First-principles data

| Formula | Symmetry | Functional | Remark | Result | experiment |
|---|---|---|---|---|---|
| monoclinic ordered Ba0.25Sr0.75F2 | C2/m, No. 12 | SevenNet-l3i5+D3(BJ) (machine-learned potential) | - | G_Hill 29.78 GPa; VRH Young's modulus 78.11 GPa; ν_VRH 0.311 | - |
| orthorhombic Mg3Cu2Ag3 | C222, No. 21 | EAM (force field) | doubtful: it relaxed to a cell whose proportions differ from the given one's by over 8% | G_Hill 22.68 GPa; VRH Young's modulus 62.42 GPa; Γ-point frequency of the computational cell's topmost phonon branch 369.8 cm^-1; mixing energy relative to Mg3Cu5 and Mg3Ag5 in the C222 structure 3.598 meV atom⁻¹; ν_VRH 0.376; polycrystalline longitudinal elastic wave velocity v_l 4.310 km s⁻¹ | - |
| orthorhombic CaZnSnSe4 | Aem2, No. 39 | PET-MAD-S 1.6 (machine-learned potential) | - | G_Hill 15.79 GPa; VRH Young's modulus 39.91 GPa; Γ-point frequency of the computational cell's topmost phonon branch 252.7 cm^-1; ν_VRH 0.264; polycrystalline longitudinal elastic wave velocity v_l 3.298 km s⁻¹; transverse wave speed c_T in a polycrystalline solid 1.869 km s⁻¹ | - |
| tetragonal BaTeS2 | P-42_1m, No. 113 | PBEsol | - | G_Hill 31.17 GPa; VRH Young's modulus 74.70 GPa; c11 80.45 GPa; c12 33.39 GPa; c13 19.32 GPa; c33 69.91 GPa | - |
| Hf2ZrSnO8 | Cm | SevenNet-l3i5 (machine-learned potential) | - | G_Hill 42.62 GPa; VRH Young's modulus 118.1 GPa; Γ-point frequency of the computational cell's topmost phonon branch 747.1 cm^-1; mixing energy relative to HfZrO4 and HfSnO4 in the C2/m structure 4.814 meV atom⁻¹; ν_VRH 0.386; polycrystalline longitudinal elastic wave velocity v_l 5.846 km s⁻¹ | - |
| trigonal CoCuAl | P3m1, No. 156 | MACE-MPA-0 (machine-learned potential) | - | G_Hill 55.93 GPa; VRH Young's modulus 147.7 GPa; c11 213.9 GPa; c12 94.50 GPa; c13 90.00 GPa; c33 259.7 GPa | - |
| Mg2Cd3HgTe6 | C2 | PET-MAD-S 1.6+D3(BJ) (machine-learned potential) | - | G_Hill 11.37 GPa; VRH Young's modulus 31.10 GPa; Γ-point frequency of the computational cell's topmost phonon branch 268.6 cm^-1; mixing energy relative to MgHg2Te3 and MgCd2Te3 in the I-4m2 structure 0.240 meV atom⁻¹; ν_VRH 0.368; polycrystalline longitudinal elastic wave velocity v_l 3.147 km s⁻¹ | - |
| monoclinic YSc2Al2N5 | C2/m, No. 12 | PET-OMat-S (machine-learned potential) | - | G_Hill 116.3 GPa; VRH Young's modulus 289.3 GPa; Γ-point frequency of the computational cell's topmost phonon branch 650.6 cm^-1; mixing energy relative to YSc4N5 and YAl4N5 in the C2/m structure 62.01 meV atom⁻¹ | - |
| orthorhombic Ti3CoPt2GeSi2 | Amm2, No. 38 | PET-OMat-S (machine-learned potential) | - | G_Hill 78.45 GPa; VRH Young's modulus 204.6 GPa; Γ-point frequency of the computational cell's topmost phonon branch 411.1 cm^-1; mixing energy relative to Ti3Co3GeSi2 and Ti3Pt3GeSi2 in the P31m structure -11.58 meV atom⁻¹; ν_VRH 0.304; polycrystalline longitudinal elastic wave velocity v_l 5.544 km s⁻¹ | - |
| tetragonal Ti2VC2N | I4mm, No. 107 | PET-MAD-S 1.6 (machine-learned potential) | - | G_Hill 164.3 GPa; VRH Young's modulus 404.2 GPa; c11 460.4 GPa; c12 184.0 GPa; c13 108.1 GPa; c33 525.6 GPa | - |
| zinc-blende aluminum arsenide | - | GFN1-xTB (tight binding) | - | G_Hill 27.48 GPa; VRH Young's modulus 72.56 GPa; c11 90.25 GPa; c12 55.74 GPa; c44 37.54 GPa; ν_VRH 0.320 | shear modulus = 44 GPa, Young's modulus = 116 GPa, C11 = 119.9 GPa (zincblende), C12 = 57.2 GPa (zinc blende, 300 K), C44 = 57.2 GPa (zinc blende, 300 K), Poisson's ratio = 0.27 |
| Si3C2Ge | I-4m2 | PET-MAD-S 1.6 (machine-learned potential) | - | G_Hill 97.18 GPa; VRH Young's modulus 243.2 GPa; c11 272.8 GPa; c12 97.15 GPa; c13 108.8 GPa; c33 294.5 GPa | - |